*CH3C(CH3)N → *CH3C(CH2)N + *H on TaSi2(10-12) (Si-terminated) by harmonic transition-state theory on rev-vdW-DF2 (remark: this method missed its lab check on barriers; the surface itself rearranges) → log10 of the backward rate constant in s⁻¹ (300 °C, per site at unit coverages) 3.2